According to ωB97X-D3(BJ), gaseous ZnMe(hmds)⁺ (doublet, cation of: (bis(trimethylsilyl)amido)(methyl)zinc) has a Hirshfeld atomic charge of Zn of 0.59 e, a methyl ligand charge (Hirshfeld) of -0.12 e, a Hirshfeld charge on the bis(trimethylsilyl)amido ligand of 0.53 e, a spin population (Hirshfeld) of the zinc atom of 0.04, an integrated Hirshfeld spin density on the methyl group of 0.00 and a Hirshfeld spin population on the bis(trimethylsilyl)amido ligand of 0.96.
At the ωB97X-D3(BJ) level, gaseous ZnCl(OSiH3)⁻ (doublet, anion of: chloro(siloxo)zinc) shows a Hirshfeld atomic charge of Zn of 0.10 e, a Hirshfeld atomic charge of Cl of -0.49 e, a Hirshfeld charge on the siloxo ligand of -0.62 e, a spin population (Hirshfeld) of the zinc atom of 0.83, a spin population (Hirshfeld) of the chlorine atom of 0.09 and a Hirshfeld spin population on the siloxo ligand of 0.08.
According to ωB97X-D3(BJ), gaseous ZnMe (name: methylzinc) has a Hirshfeld atomic charge of Zn of 0.21 e, a methyl ligand charge (Hirshfeld) of -0.21 e, a spin population (Hirshfeld) of the zinc atom of 0.76 and an integrated Hirshfeld spin density on the methyl group of 0.24.
According to ωB97X-D3(BJ), gaseous ZnEt(OEt) (name: ethoxo(ethyl)zinc) has a Hirshfeld atomic charge of Zn of 0.53 e, a net Hirshfeld charge on the Et ligand of -0.20 e and a Hirshfeld charge on the ethoxy ligand of -0.34 e.
According to ωB97X-D3(BJ), gaseous ZnCp⁻ (singlet, anion of: (cyclopentadienyl)zinc) has a Hirshfeld atomic charge of Zn of -0.20 e and a net Hirshfeld charge on the C₅H₅ ligand of -0.80 e.
At the ωB97X-D3(BJ) level, gaseous ZnEt(NH2)⁺ (doublet, cation of: amido(ethyl)zinc) shows a Hirshfeld atomic charge of Zn of 0.67 e, a net Hirshfeld charge on the Et ligand of -0.03 e, a Hirshfeld charge of the amido ligand of 0.37 e, a spin population (Hirshfeld) of the zinc atom of 0.05, a Hirshfeld spin population of the C2H5 ligand of -0.01 and a Hirshfeld spin density on the amido ligand of 0.96.
According to ωB97X-D3(BJ), gaseous Zn(OH)2⁺ (doublet, cation of: dihydroxozinc) has a Hirshfeld atomic charge of Zn of 0.85 e, a minimum Hirshfeld fragment charge q(OH) of one hydroxo ligand of -0.15 e, a maximum Hirshfeld charge among the hydroxo ligands of 0.29 e, a spin population (Hirshfeld) of the zinc atom of 0.02, a minimum Hirshfeld Nα − Nβ for one hydroxo ligand of 0.09 and a maximum Hirshfeld spin population on a single hydroxo ligand of 0.88.
According to ωB97X-D3(BJ), gaseous Zn(OH)(iPr-amd)⁺ (doublet, cation of: (N,N'-diisopropylacetamidinato)(hydroxo)zinc) has a Hirshfeld atomic charge of Zn of 0.61 e, a Hirshfeld charge on the hydroxyl group of -0.28 e, a Hirshfeld charge on the N,N'-diisopropylacetamidinato ligand of 0.68 e, a spin population (Hirshfeld) of the zinc atom of 0.01, a Hirshfeld spin density on the hydroxide ligand of 0.00 and a Hirshfeld spin population on the N,N'-diisopropylacetamidinato ligand of 0.99.
According to ωB97X-D3(BJ), gaseous ZnMe(NMe2) (name: (dimethylamido)(methyl)zinc) has a Hirshfeld atomic charge of Zn of 0.50 e, a methyl ligand charge (Hirshfeld) of -0.21 e and a net Hirshfeld charge on the dimethylamide ligand of -0.29 e.
According to ωB97X-D3(BJ), gaseous ZnMe(SiMe3)⁻ (doublet, anion of: methyl(trimethylsilyl)zinc) (remark: the ion is at best metastable) has a Hirshfeld atomic charge of Zn of -0.05 e, a methyl ligand charge (Hirshfeld) of -0.43 e, a Hirshfeld charge on the trimethylsilyl ligand of -0.51 e, a spin population (Hirshfeld) of the zinc atom of 0.61, an integrated Hirshfeld spin density on the methyl group of 0.12 and a Hirshfeld spin population on the trimethylsilyl ligand of 0.27.
According to ωB97X-D3(BJ), gaseous ZnEt(NEt2)⁻ (doublet, anion of: (diethylamido)(ethyl)zinc) (remark: the ion is at best metastable) has a Hirshfeld atomic charge of Zn of 0.07 e, a net Hirshfeld charge on the Et ligand of -0.47 e, a stockholder (Hirshfeld) charge of the diethylamido ligand of -0.60 e, a spin population (Hirshfeld) of the zinc atom of 0.66, a Hirshfeld spin population of the C2H5 ligand of 0.18 and a Hirshfeld α − β electron population on the N(CH₂CH₃)₂ ligand of 0.17.
At the ωB97X-D3(BJ) level, gaseous ZnMe(OSiH3)⁻ (doublet, anion of: methyl(siloxo)zinc) shows a Hirshfeld atomic charge of Zn of 0.08 e, a methyl ligand charge (Hirshfeld) of -0.41 e, a Hirshfeld charge on the siloxo ligand of -0.68 e, a spin population (Hirshfeld) of the zinc atom of 0.69, an integrated Hirshfeld spin density on the methyl group of 0.17 and a Hirshfeld spin population on the siloxo ligand of 0.15.
At the ωB97X-D3(BJ) level, gaseous Zn(OEt)2 (name: diethoxozinc) shows a Hirshfeld atomic charge of Zn of 0.61 e and a Hirshfeld charge on each ethoxo ligand of -0.31 e.
According to ωB97X-D3(BJ), gaseous ZnEt(OtBu) (name: (tert-butoxo)(ethyl)zinc) has a Hirshfeld atomic charge of Zn of 0.53 e, a net Hirshfeld charge on the Et ligand of -0.20 e and a Hirshfeld charge on the tert-butoxide ligand of -0.33 e.
According to ωB97X-D3(BJ), gaseous ZnS (name: zinc monosulfide) has a Hirshfeld atomic charge of Zn of 0.47 e and a Hirshfeld atomic charge of S of -0.47 e.
According to ωB97X-D3(BJ), gaseous ZnMe(NHMe) (name: methyl(methylamido)zinc) has a Hirshfeld atomic charge of Zn of 0.51 e, a methyl ligand charge (Hirshfeld) of -0.23 e and a Hirshfeld charge on the methylamido ligand of -0.29 e.
According to ωB97X-D3(BJ), gaseous ZnMe(StBu)⁻ (doublet, anion of: (tert-butanethiolato)(methyl)zinc) has a Hirshfeld atomic charge of Zn of -0.05 e, a methyl ligand charge (Hirshfeld) of -0.40 e, a Hirshfeld charge on the tert-butanethiolato ligand of -0.55 e, a spin population (Hirshfeld) of the zinc atom of 0.76, an integrated Hirshfeld spin density on the methyl group of 0.13 and a Hirshfeld spin population on the tert-butanethiolato ligand of 0.11.
According to ωB97X-D3(BJ), gaseous Zn(allyl)Cl (name: (allyl)chlorozinc) has a Hirshfeld atomic charge of Zn of 0.53 e, a Hirshfeld charge on the C3H5 (allyl) ligand of -0.21 e and a Hirshfeld atomic charge of Cl of -0.32 e.
According to ωB97X-D3(BJ), gaseous ZnFCl (name: chlorofluorozinc) has a Hirshfeld atomic charge of Zn of 0.64 e, a Hirshfeld atomic charge of F of -0.37 e and a Hirshfeld atomic charge of Cl of -0.27 e.
According to ωB97X-D3(BJ), gaseous Zn(CH2Ph)Cl⁺ (doublet, cation of: (benzyl)chlorozinc) has a Hirshfeld atomic charge of Zn of 0.62 e, a Hirshfeld charge on the benzyl ligand of 0.60 e, a Hirshfeld atomic charge of Cl of -0.22 e, a spin population (Hirshfeld) of the zinc atom of 0.10, a Hirshfeld spin population on the benzyl ligand of 0.89 and a spin population (Hirshfeld) of the chlorine atom of 0.02.
At the ωB97X-D3(BJ) level, gaseous ZnCl(OEt)⁻ (doublet, anion of: chloro(ethoxo)zinc) shows a Hirshfeld atomic charge of Zn of 0.06 e, a Hirshfeld atomic charge of Cl of -0.50 e, a Hirshfeld charge on the ethoxy ligand of -0.56 e, a spin population (Hirshfeld) of the zinc atom of 0.83, a spin population (Hirshfeld) of the chlorine atom of 0.09 and a Hirshfeld (stockholder) spin population on the OCH₂CH₃ ligand of 0.08.
At the ωB97X-D3(BJ) level, gaseous ZnCl(OCH2CF3) (name: chloro(2,2,2-trifluoroethoxo)zinc) shows a Hirshfeld atomic charge of Zn of 0.59 e, a Hirshfeld atomic charge of Cl of -0.29 e and a Hirshfeld charge on the 2,2,2-trifluoroethoxo ligand of -0.31 e.